Simulation summary

The recoil ejection of AlH from the surface of aluminum (111) (clean starting surface, added hydrogen coverage 3.6 nm⁻²) (kick along the outward normal to the group AlH as a whole, which has 6 Al-Al bonds to the surface and whose Al lies 1.61 Å below the highest atom, 0.83 nm² cell at 0 K, one trajectory after a recoil of 3.645 eV) was studied in r²SCAN molecular dynamics, where its upward displacement of the AlH after 10.19 fs equals 0.510 Å, its upward displacement of the AlH after 21.2 fs equals 1.04 Å, its upward displacement of the AlH after 33.24 fs equals 1.57 Å, its upward displacement of the AlH after 46.35 fs equals 2.06 Å, its upward displacement of the AlH after 61.75 fs equals 2.51 Å and its upward displacement of the AlH after 85.95 fs equals 3.03 Å.